With r2SCAN+rVV10, we obtain for hydroxylated monoclinic ZrO2(001), with 7.5 bridging OH per nm², after adsorbing 5.6 HCl per nm² (1.07 nm² cell) (remark: a rebuilt layer, which a real surface needn't reach; from a provisional projection) a H-O ICOHP (avg.), added H attached to 1 O of -8.57 eV and a mean ICOBI per H–O bond, added H with 1 O neighbors of 0.68.